{"formula": "CoMnTe", "sg": "F-43m, No. 216", "xc": "r²SCAN", "DOS at the Fermi level [per eV per atom]": 0.41}